Simulation summary

r2SCAN meta-GGA run on A15 niobium stannide in Pm3̄n, substitutional bismuth impurity at the tin site, sublattice concentration 1/8 finished: density of states within about 0.4 eV of the Fermi energy = 1.065 states/eV per atom
HSE06 hybrid DFT run on Sc₅SbTe₄(100) surface in I4/m, 9.2 Å thick film finished: vacuum work function = 3.11 eV